DFT results

formula, symmetry, theory, "calculated smallest direct band-gap energy Eg,dir [eV]"
Ba2LaMoO6, C2/m, r²SCAN+U, 1.12